{"compound": "tetragonal intermetallic ZrAg2", "space_group": "I4/mmm, tetragonal", "system": "(100) surface, 5.3 Å film", "method": "DFT (r2SCAN)", "remark": "doubtful", "electronic density of states near the Fermi level (within about 0.2 eV) [states/eV per atom]": 0.731}
{"compound": "CaPd4Ga2Al", "space_group": "R-3m", "system": "(10-10) surface, 6.2 Å film", "method": "HSEsol", "electronic density of states near the Fermi level (within about 0.2 eV) [states/eV per atom]": 0.380}
{"compound": "rhombohedral Ta2NbIn2Se6 (tantalum niobium indium selenide)", "space_group": "R32, rhombohedral", "system": "(10-11) surface, 10.1 Å film", "method": "DFT (r2SCAN)", "electronic density of states near the Fermi level (within about 0.2 eV) [states/eV per atom]": 0.352}
{"compound": "tetragonal intermetallic YPd2Zn4", "space_group": "P4_2/mnm, tetragonal", "system": "(100) surface, 11.0 Å film", "method": "HISS", "electronic density of states near the Fermi level (within about 0.2 eV) [states/eV per atom]": 0.367}
{"compound": "orthorhombic intermetallic YIrZn", "space_group": "Cmcm, orthorhombic", "system": "(100) surface, 4.1 Å film", "method": "DFT-PBEsol", "electronic density of states near the Fermi level (within about 0.2 eV) [states/eV per atom]": 0.506}
{"compound": "UReB4", "space_group": "Cmmm", "system": "(010) surface, 13.9 Å film", "method": "LDA+SOC", "electronic density of states near the Fermi level (within about 0.2 eV) [states/eV per atom]": 0.802}
{"compound": "tetragonal intermetallic IrPt8", "space_group": "I4/mmm, tetragonal", "system": "(100) surface, 8.3 Å film", "method": "optB88-vdW", "electronic density of states near the Fermi level (within about 0.2 eV) [states/eV per atom]": 2.091}
{"compound": "tetragonal CaIrP (calcium iridium phosphide)", "space_group": "I4_1md, tetragonal", "method": "r2SCAN-L", "electronic density of states near the Fermi level (within about 0.2 eV) [states/eV per atom]": 0.417}